Computed values

At the r2SCAN+rVV10 level, Mg₄Th₂Na₂RbP₄N₂F [I4/mmm] shows a volume of 20.2 Å³/atom. At the DFT-r2SCAN level, MoCoN₂ [P6₃/mmc] shows a volume of 9.5 Å³/atom. At the DFT-r2SCAN level, YGe [Cmcm] shows a volume of 24.6 Å³/atom. According to DFT-r2SCAN, LiMg2Zr2TaN6 [Fdd2] has a volume of 11.0 Å³/atom. At the r2SCAN+rVV10 level, Cd₅Mg₁₉Te₂₃ [Amm2] shows a volume of 33.3 Å³/atom. At the r2SCANh level, Ba31CaTi7SiN32 [P1] shows a volume of 20.8 Å³/atom. According to r2SCAN+rVV10, BaAc5Sb2Te4 [P4/mmm] has a volume of 38.4 Å³/atom. According to DFT-r2SCAN, Ti₂HfC₂ [R3̄m] has a volume of 13.2 Å³/atom.